First-principles data

compound; space group; system; method; remark; result
ordered Sc2Se1.5Te1.5; -; neutral missing Se atom (V_{Se}) (6-fold site) in a sheet, 20-site supercell; PBE; -; VBM depth below vacuum 4.9 eV
D03 Fe3Al; -; Mo on the Fe site (Mo_{Fe}) (next to 8 Fe), sublattice concentration 1/24; PBE; doubtful; "a-axis length 5.747 Å; mean dopant-site bond length (CN = 8) 2.508 Å; change in cell volume per atom 0.475 %"
B2 AuZn; #221; (110) surface, film thickness 13.5 Å; PBE; -; density of states N(E) averaged over approximately EF ± 0.2 eV 0.312 states/eV per atom
GaAlS3; #8; (010) surface, film thickness 3.6 Å; PBEsol; -; E_surf 0.4 J m⁻²
CuRh2Se4; #141; -; r2SCAN; -; "a-axis length 7.286 Å; c 10.30 Å"
Ti2MnCo; #225; neutral missing Ti atom (V_{Ti}), 32 atoms per supercell, pure elements as reference; RPBE; doubtful: it includes the strain energy of another functional's geometry; E_form 3.2 eV
AlTaCSi; R3m; neutral Ta vacancy, 28-atom cell, from the pure elements; r2SCAN; -; E_form 3.1 eV
rocksalt TaC; #225; O on the C site (O_{C}), sublattice concentration 1/16; SevenNet-l3i5 (machine-learned potential); -; ΔE_sub -1.1 eV
Pt2Pd3; #12; -; LDA; -; computed VBM–CBM gap 0.0 eV
ordered Sn0.2Si0.8C; #160; neutral missing Si atom (V_{Si}) (site 1 of 4), 30-site supercell; PBE+D3; -; computed energy gap between occupied and unoccupied states 0.000 eV
Mn4Fe8Co3Ni; #107; -; SevenNet-l3i5 (machine-learned potential); doubtful: it relaxed to a cell whose proportions differ from the given one's by over 8%; "highest phonon frequency at q = 0 for the cell used in the calculation 340.9 1/cm; MnFe2Co–MnFe2Ni mixing energy (P4mm endmembers as reference) 0.616 meV atom⁻¹"
HfMoN2; #187; (11-20) surface, film thickness 8.9 Å; PBE; -; density of states N(E) averaged over approximately EF ± 0.2 eV 0.617 states/eV per atom
TiMoSi; #46; Ge on the Si site (Ge_{Si}), sublattice concentration 1/8; r2SCAN; -; "a-axis length 4.974 Å; b-axis lattice constant 6.024 Å; c 5.961 Å; mean dopant-site bond length (CN = 10) 2.581 Å; change in cell volume per atom 0.657 %"
GeC5; #156; (11-20) surface, film thickness 6.9 Å; rev-vdW-DF2; doubtful: it includes the strain energy of another functional's geometry; E_surf 1.3 J m⁻²
ordered Cd0.5Hg0.5Se; #156; neutral missing Hg atom (V_{Hg}), 36 atoms per supercell, pure elements as reference; PBE; -; E_form 2.2 eV
GeSe; -; sheet, under -1% of biaxial strain in its plane; PBE; doubtful; electron affinity (EA) 3.3 eV